At the HSE06 hybrid DFT level, NaAuC2N2 (space group R-3) shows a calculated band gap of 2.2 eV. According to PBEsol+D3, disodium peroxide (NaO) (space group P-62m) has a calculated band gap of 1.8 eV. At the DFT (PBEsol) level, AlB3Sb4 (space group P-43m) (+6.75% shear strain between [001] and [110]) shows a calculated band gap of 0.0 eV. According to AM05, Sr2ZrSnO6 (strontium zirconium tin oxide) (space group I4/m) has a calculated band gap of 4.0 eV.